Simulation summary

Within HSE, monoclinic Al8AsP3Sb4 (C2) is found to have a calculated energy band gap of 1.80 eV.
Within HSE, a (110)-oriented surface of tetragonal Rh3PtAl4 (P4/mmm) (8.3 Å film) is found to have a calculated energy band gap of 0.00 eV.
Within GGA-PBEsol, a (010)-oriented surface of monoclinic CuBiO2 (C2/m) (7.2 Å film) is found to have a calculated energy band gap of 1.25 eV.
A (11-20)-oriented surface of hexagonal Hf4C2SbAs (P-6m2) (5.1 Å film) was studied in GGA-PBEsol, where its calculated energy band gap equals 0.00 eV.
Within HISS, a (110) film of Co2PtAl3 (about 8 Å thick (on the ordered crystal's own axes)) is found to have a calculated energy band gap of 0.00 eV.
Within r2SCAN+SOC, a (110)-oriented surface of tetragonal NbW5Mo4 (P4/mmm) (6.7 Å film) is found to have a calculated energy band gap of 0.00 eV.
Within HSE, monoclinic CoCu3Ni (Cm) (remark: doubtful: the cell isn't fully relaxed) is found to have a calculated energy band gap of 0.00 eV.
Within HSE, a two-dimensional (2D) nanosheet of monoclinic MnSnS4 (P2/m) (1 layer) is found to have a calculated energy band gap of 0.87 eV.